{"compound": "tetragonal SZO", "method": "revPBE", "formation energy per atom [eV atom⁻¹]": -3.12, "measured": "SrZrO3 (Pnma): formation enthalpy -1767.3 kJ/mol (298 K)"}
{"compound": "NiCo₃Si₈", "space_group": "I4/mmm", "system": "Ge replacing Si, 12.5% Ge substitution", "method": "PBEsol", "remark": "doubtful", "density of states within about 0.4 eV of the Fermi energy [states/eV per atom]": 0.263}
{"compound": "MoGeSi", "space_group": "Cmcm", "system": "W replacing Mo, 25% W substitution", "method": "PBEsol", "density of states within about 0.4 eV of the Fermi energy [states/eV per atom]": 0.192}
{"compound": "ordered Sn₀.₂₅Si₀.₅Ge₀.₂₅", "space_group": "Cm", "method": "PBE", "mean Si–neighbor distance (4 nearest neighbors) [angstrom]": 2.505, "mean Ge–neighbor distance (4 nearest neighbors) [angstrom]": 2.524}
{"compound": "LaSO(110) slab", "space_group": "Cmce", "system": "film thickness 10.7 Å", "method": "PBEsol+D3(BJ)", "CBM depth below vacuum [eV]": 1.88}
{"compound": "3R-MoSSe", "space_group": "R3m", "system": "Cl replacing Se, 14.3% Cl substitution", "method": "PBE+D3(BJ)", "theoretical highest occupied to lowest unoccupied eigenvalue gap [eV]": 0.000}
{"compound": "aluminium tantalate (AlTaO₄)", "space_group": "C2/m", "system": "(100)-oriented surface, film thickness 17.4 Å", "method": "LDA", "ionization potential [eV]": 7.94}
{"compound": "YSc5N6", "space_group": "P-3m1", "system": "neutral Sc vacancy (site 2 of 3), 36-atom cell, from the pure elements", "method": "PBEsol", "formation energy [eV]": 9.86}